PET-MAD-S 1.6 (machine-learned potential) run on tetragonal KLaTi₂O₆ in #123 finished: energy relative to the Pmm2 ordering = 15.45 meV/atom
B3LYP run on ScInN2 in Pmmm (remark: doubtful: it includes the strain energy of another functional's geometry) finished: energy relative to the Pmm2 ordering = -14.39 meV/atom
PBE+D3(BJ) run on orthorhombic ordered In₀.₂₅Ga₀.₂₅Al₀.₅N in #39 (remark: doubtful: it includes the strain energy of another functional's geometry) finished: energy relative to the Pmm2 ordering = -0.527 meV/atom
LDA run on GaAlPBi in Pm (remark: doubtful: it includes the strain energy of another functional's geometry) finished: energy relative to the Pmm2 ordering = 18.81 meV/atom
WC run on monoclinic YSc₂AlN₄ in #5 (remark: doubtful: it includes the strain energy of another functional's geometry) finished: energy relative to the Pmm2 ordering = -36.76 meV/atom
MACE-MPA-0 (machine-learned potential) run on orthorhombic ordered GaAs₀.₂₅Sb₀.₇₅ in #42 finished: energy relative to the Pmm2 ordering = -2.326 meV/atom
GGA-PBE run on Ga3AlP2As2 in Fmm2 finished: energy relative to the Pmm2 ordering = 0.746 meV/atom
GGA-PBEsol run on tetragonal ordered Ba₀.₅Sr₀.₅TiO₃ in #123 (remark: doubtful: the cells may differ in a second way, such as a distortion that only some of them made, so their differences needn't come from the stated change) finished: energy relative to the Pmm2 ordering = 4.598 meV/atom